MnIr3 [I4/mmm], spins parallel by LDA → DOS near EF (about ±0.4 eV) 1.022 states/eV per atom, degree of spin polarisation around EF 5.49 %, largest local spin magnetic moment μ_spin 1.635 μ_B
UPt4B [P6/mmm], +0.5% biaxial strain in the (11-20) plane by PBEsol+SOC → DOS near EF (about ±0.4 eV) 1.215 states/eV per atom, largest local spin magnetic moment μ_spin 1.759 μ_B, max. abs. orbital moment on a single atom 3.054 μ_B
Ba3OsSb2O6 [P-3m1] by SCAN → DOS near EF (about ±0.4 eV) 0.357 states/eV per atom
Ru6CuRhAl16 [C2/m], under biaxial strain of +2% in the (001) plane by BEEF-vdW → DOS near EF (about ±0.4 eV) 0.275 states/eV per atom
TiMo3Se5Te3 [Cm], under biaxial strain of +2.25% in the (100) plane by LDA → DOS near EF (about ±0.4 eV) 0.423 states/eV per atom
Sc4WMn5 [P4/mmm], no spin by PBEsol → DOS near EF (about ±0.4 eV) 1.771 states/eV per atom, energy difference ΔE with respect to the ferromagnetically initialised state 170.2 meV per Mn atom
MnIrO4 [P21], in the unit cell of MnCoO4 by vdW-DF-cx → DOS near EF (about ±0.4 eV) 0.445 states/eV per atom, degree of spin polarisation around EF 30.46 %, largest local spin magnetic moment μ_spin 2.667 μ_B
Ta6MoCo5 [Immm] by PBEsol (remark: not the ground state) → DOS near EF (about ±0.4 eV) 0.981 states/eV per atom, degree of spin polarisation around EF 0.71 %, largest local spin magnetic moment μ_spin 1.317 μ_B
Nb4GaC3 [P63/mmc], under biaxial strain of +1.6% in the (0001) plane by r2SCAN → DOS near EF (about ±0.4 eV) 0.309 states/eV per atom, energy relative to the unstrained structure 9.003 meV/atom, mean in-plane stress (negative in compression) 6.981 GPa
NbTa3C2 [C2/m] by r2SCAN → DOS near EF (about ±0.4 eV) 0.276 states/eV per atom
BaSr2RuSb2O6 [P3m1] by PBEsol → DOS near EF (about ±0.4 eV) 0.373 states/eV per atom
Ti3Ag3Au [Cmmm], -2.4% biaxial strain in the (010) plane by MS-B86bl → DOS near EF (about ±0.4 eV) 0.502 states/eV per atom, degree of spin polarisation around EF 11.62 %, largest local spin magnetic moment μ_spin 0.670 μ_B